a (001)-oriented ZrRb₂Cl₂I₄ surface [C2/m, no. 12] (19.2-Å-thick slab) was studied in DFT (LDA), where its IP equals 5.75 eV.
ScCuZnAl [F-43m] was studied in DFT-PBEsol, where its a equals 6.215 Å.
a (010)-oriented AuPtCa₂ surface [Amm2, no. 38] (7.8-Å-thick slab) was studied in DFT (r2SCAN), where its N(E) within ~0.2 eV of EF equals 0.360 states/eV per atom.
Within r²SCAN+SOC, a (100)-oriented AlGa₂N₂P surface [Imm2, no. 44] (6.8-Å-thick slab) is found to have a theoretical band-gap energy of 2.17 eV.
Within DFT-PBEsol, a (010)-oriented Nb₃As₂P surface [Imm2, no. 44] (10.2-Å-thick slab) is found to have a N(E) within ~0.2 eV of EF of 0.611 states/eV per atom.
Within PBEsol+DMFT, Sn₂Pt₂MnLi [P4̄m2, no. 115] is found to have a largest persistent d-electron local moment in the paramagnet of 3.846 Bohr magnetons and a highest instantaneous on-site magnetic moment of the d electrons of 3.956 Bohr magnetons.
Within DFT (r2SCAN), a (112̄0)-oriented Bi₂AsS surface [R3̄m, no. 166] (6.0-Å-thick slab) is found to have a WF of 4.51 eV.
Cu₄Ni₂Y [I4/mmm, no. 139] was studied in DFT (r2SCAN), where its mean atomic volume equals 13.3 Å³ per atom.
Within DFT (LDA), selenium at the nitrogen position (Se(N)) in magnesium carbodiimide [R3̄m, no. 166] (1 in every 32 substituted) is found to have a theoretical width of the largest electronic gap close to EF of 2.975 eV and a theoretical gap between the highest occupied and lowest unoccupied levels of 0.000 eV.
ZnMgS₂ [Cm, no. 8] was studied in hybrid DFT (HSE06), where its mean atomic volume equals 21.3 Å³ per atom.
A nanosheet of TaHfSe₂Te₂ [P2/m, no. 10] (number of layers: 2) was studied in HSEsol (remark: doubtful), where its WF equals 4.71 eV.
a (101)-oriented Al₂Zn₄Ca surface [I4/mmm, no. 139] (12.3-Å-thick slab) was studied in hybrid DFT (HSE06), where its theoretical band-gap energy equals 0.00 eV.